Crystal	Space group	Method	Nearest neighbours (Mg–In) [Å]	Nearest neighbours (Zr–In) [Å]
tetragonal In4 Mg3 Zr1	I4/mmm, tetragonal	DFT (r2SCAN)	3.12	3.13